{"formula": "thermal ALD of MoSi2 on Si-terminated hexagonal MoSi2(10-11) from MoO2Cl2, then SiHCl3, then H2", "case": "doses: 10 Pa for 2 s then 100 Pa for 10 s then 100 Pa for 10 s, with 5 s purges", "xc": "a mean-field microkinetic model on optB88-vdW//rev-vdW-DF2 (worse than guessing on published processes)", "remark": "this model missed its lab check; some by-products' volatility is assumed; saturation is unsure, as dense layers rebuild the surface; no growth of MoSi2, with solid SiO2 favoured; that may be false, as this functional puts deposition too far uphill", "net Mo growth per cycle at 100 °C [atoms/nm²]": 0.00, "net Si growth per cycle at 100 °C [atoms/nm²]": 0.00, "net Mo growth per cycle at 200 °C [atoms/nm²]": 0.00, "net Si growth per cycle at 200 °C [atoms/nm²]": 0.00, "net Mo growth per cycle at 400 °C [atoms/nm²]": 0.00, "net Si growth per cycle at 400 °C [atoms/nm²]": 0.00}
{"formula": "amorphous Ga-Zn oxide (Ga:Zn = 1:5)", "case": "O atom (bonded to 4 Zn; 2.60 Å from the defect) at interstitial H (charge -1; as H on metal; nearest metals Ga at 1.6 Å, Zn at 2.0 Å, Zn at 2.8 Å, Zn at 2.9 Å and Zn at 3.1 Å)", "xc": "DFT (r2SCAN)", "remark": "such values missed their lab check; a learned potential made the glass; usually not the lowest form at this charge; includes a lasting rearrangement of the glass", "C_Q (e²qQ/h) of ¹⁷O [MHz]": 1.97, "electric field gradient asymmetry parameter": 0.65}
{"formula": "the gas-phase protolysis MoF6 + HI → MoF5I + HF", "xc": "ωB97M-V//ωB97X-D3(BJ)", "quantum tunnelling correction factor at 100 °C from the Eckart model for the highest transition state": 1.6, "quantum tunnelling correction factor at 200 °C from the Eckart model for the highest transition state": 1.4, "quantum tunnelling correction factor at 300 °C from the Eckart model for the highest transition state": 1.2, "quantum tunnelling correction factor at 400 °C from the Eckart model for the highest transition state": 1.2}
{"formula": "amorphous InGaZnO₄ generated with a cooling rate of 270 K/ps", "case": "O atom (bonded to 3 In and 1 Ga; 3.85 Å from the defect) at an O vacancy holding two H (charge +2; as one H on metal and a hydroxyl; the missing O was bonded to 1 In, 1 Ga and 2 Zn; nearest metals Ga at 1.8 Å, In at 2.1 Å, Zn at 2.4 Å, Zn at 2.5 Å and In at 3.5 Å)", "xc": "DFT (r2SCAN)", "remark": "not checked against measurements; a learned potential made the glass; without the cell's charged background, about 0.2 eV higher per unit of positive charge; with the core hole its sign may differ", "O 1s BE shift (initial state only) vs. mean O BE of the defect-free film [eV]": 0.53, "O 1s BE shift (initial state only, same atom, defective minus pristine) [eV]": 0.23}
{"formula": "3C-SiC", "sg": "F4̄3m, cubic", "case": "silver-on-silicon substitution, neutral, 3 unpaired electrons", "xc": "PBEsol (partly with r2SCAN force constants) + T-matrix and Boltzmann transport", "remark": "the same calculation in r2SCAN missed its lab check; leaves out scattering by the defect's spin or reorientation; may not be converged in the phonon mesh; rough, as it's largely extrapolated to long waves; from a small supercell, whose images affect the defect strongly", "phonon heat conductivity for 1 × 10²¹ defects per cubic centimeter at room temperature [W/m·K]": 60.9}
{"formula": "unsupported 8-cation-layer (101) slab cleaved from ferroelectric o-HfO₂ (Pca21)", "case": "polar axis c, with 2 × (O replaced by 2 F) on each face per 36 Å² cell", "xc": "LDA on r2SCAN+rVV10 geometries", "remark": "not checked against measurements; it may have no barrier to the lower form; only metastable", "vacuum level step across the film (positive-polarization side minus negative-polarization side) [eV]": -1.47}
{"formula": "clean (0001) facet of Ru", "case": "tetrakis(ethylmethylamido)hafnium adsorbed on a full inhibitor layer of butanal (bound by butanal → C4H7O* + ½ H2; 3.8 per nm²), 1.57 nm² cell", "xc": "transition-state theory on r2SCAN+rVV10", "remark": "not checked against measurements; with estimated vibrations", "log10 of the molecular desorption rate constant in s⁻¹ at 150 °C": 11.7}
{"formula": "vitreous HfAl₂O₅", "case": "reaction Al-O + H2O → Al-OH + H-O of one molecule with one Al-O bond, at one 1.71 Å bond picked for a low transition state, with the attacked Al bonded to 4 O, and the leaving O to 2 Al and 1 Hf at angles of 123° and 128° to the bond", "xc": "r2SCAN on r2SCAN+rVV10 geometries", "remark": "the same calculation in r2SCAN+rVV10 missed its lab check on reaction energies; a learned potential made the glass; other bonds change too; the search is unsure in glasses with a metal; the attacked bond doesn't fully break", "Δ_rE relative to the infinitely separated molecule and glass, negative if exoergic [eV]": 0.23}
{"formula": "ionizing electron–SiCl₂(SH) collision in the gas phase that yields the SiCl₂ cation, a neutral SH fragment and 2 free electrons", "xc": "B2GP-PLYP-D3(BJ)//ωB97X-D3(BJ)", "remark": "not checked against measurements", "0 K thermochemical limit for the reaction [eV]": 11.53}
{"formula": "Mo(110)-(2×1) with 0.5 ML of O in threefold hollow sites", "case": "surface Mo atom (bonded to O and 10 Mo, and to N of the adsorbate; 1.1 Å below the adsorbate-free surface's top heavy atom) beside reacted SiH3(NMe2) (split into C2H8NSi (on Mo and O) and H (on Mo)), coverage 0.89 per nm²", "xc": "r2SCAN+rVV10", "remark": "other products may be lower", "molybdenum–oxygen bond length [Å]": 2.37, "shortest Mo–Mo bond [Å]": 2.53, "maximum Mo–Mo bond length [Å]": 3.29, "length of the Mo-N bond to the adsorbed species [Å]": 2.63}
{"formula": "amorphous In-Zn oxide (In:Zn = 1:3)", "case": "Zn atom (bonded to 4 O; 1.68 Å from the defect) at an O vacancy (charge +2; the missing O was bonded to 3 In and 1 Zn; nearest metals Zn at 1.7 Å, In at 2.6 Å, In at 2.7 Å, In at 2.8 Å and Zn at 3.2 Å)", "xc": "LAK on r2SCAN geometries", "remark": "such values missed their lab check; a learned potential made the glass; includes a lasting rearrangement of the glass", "⁶⁷Zn quadrupolar coupling constant C_Q [MHz]": 26.4}
{"formula": "C-type Y₂O₃", "case": "chlorine in an interstitial position, with the pure elements as reservoirs", "xc": "r2SCAN with HSE06 band edges", "remark": "a lower state may be missing; the guest may have taken a host atom's site; not checked against measurements", "E_form (E_F at midgap) [eV]": 0.70, "preferred defect charge q with the electron chemical potential at mid-gap [e]": -1}
{"formula": "bare W(110)", "case": "O atom (bonded to 3 W of the surface) of reacted MoOCl4 (split into Cl2Mo (on W), O (on W) and 2 × Cl (on W)), coverage 0.88 per nm²", "xc": "RPBE ΔSCF on r2SCAN+rVV10 geometries", "remark": "its lab check passed, but had no case like this; other products may be lower", "O 1s binding energy (referenced to the Fermi level, calibrated to one measured line) [eV]": 530.61}
{"formula": "a-In–Ga–Zn–O with cation ratio In:Ga:Zn = 5:1:6", "case": "O atom (bonded to 1 In and 2 Zn at 1.91 to 2.04 Å), defect-free, quenched sample 3", "xc": "DFT (r2SCAN)", "remark": "such values missed their lab check; a learned potential made the glass", "C_Q (e²qQ/h) of ¹⁷O [MHz]": 4.35, "electric field gradient asymmetry parameter": 0.17}
{"formula": "free-standing WSi₂N₄ monolayer with Re at the W site", "xc": "dielectric-dependent range-separated hybrid r2SCAN", "favored charge state with the Fermi energy at the gap centre [e]": 1, "upper limit of the stable charge-state range [e]": 1, "lowest stable charge state [e]": -1}
{"formula": "Tl substituting for Au at the Σ7 (321)[-111] symmetric tilt grain boundary in fcc Au", "case": "one Tl atom per 0.32 nm² of boundary, pulled along its normal at 0 K with the lateral lattice held, 44-site bicrystal 5.1 Å across at its narrowest with boundaries 12 Å apart", "xc": "RPBE", "remark": "not checked against measurements; the boundary with Tl gave way in part first, so it may depend much on the loading steps", "change in peak tensile stress relative to the pristine grain boundary [%]": -42.7}